DFT results

Crystal, System, Functional, Remark, "Shortest bond length of the La atom, to N [Å]", net Bader charge of the La atom [e]
La_Ti defect in an a-HfO₂/a-SiO₂ stack between TiN(001) electrodes with 1.7 surplus O/nm², "0.6 Å from the electrode's outer plane at interface 1 (with the amorphous HfO2), at a site bonded to 5 N + 1 O, 8.6×10¹³ per cm²", DFT-r2SCAN, one site in one model, 2.310, 1.81